Computed values

Compound; System; Method; Remark; Orders of magnitude by which uptake on Mo(110) is faster than on ZrO2 at 250 °C; Orders of magnitude by which uptake on Mo(110) is faster than on ZrO2 at 400 °C; Orders of magnitude by which uptake on Mo(110) is faster than on ZrO2 at 550 °C
bare Mo(110) surface against a hydroxylated ZrO2(-111) surface of the monoclinic phase, with 4.5 bridging OH per nm²; initial uptake of MoCl5 with no inhibitor, precursor supplied at 10 Pa; transition-state theory on r²SCAN+rVV10 (no better than guessing on published processes); "this method missed its lab check on sticking probabilities; first steps on ideal surfaces, not a film's selectivity; this approach missed its lab check on selectivity; uptake on Mo(110) may be too high; uptake on ZrO2 may be too high"; 0.0; 0.0; 0.0